a LaSi contact to Si(001), with interfacial N was studied in DFT (r2SCAN), where its specific interfacial energy equals 0.32 J m⁻².